[HSE06 ΔSCF on r2SCAN+rVV10 geometries] pristine α-Al2O3(0001), surface Al atom (bonded to 3 O, and to N of the adsorbate; 0.5 Å above the adsorbate-free surface's top heavy atom) beside the adsorbed product of the step Hf(NEtMe)4 → Hf(NEtMe)3* + NEtMe*, surface coverage 0.73 nm⁻² (remark: its lab check passed, but had no case like this; its calibration, in a metal, may not carry over; the product may have lower forms): Al 2p3/2 binding energy (referenced to the vacuum level of the adsorbate-free surface, calibrated to one measured line) = 77.00 eV